Computed values

Ni2CuTeS5 (space group Cm)
functional: r2SCAN+rVV10
remark: doubtful: it includes the strain energy of another functional's geometry
alloy formation enthalpy from the C2/m parent compounds Ni2CuTe6 and Ni2CuS6: 45.12 meV/atom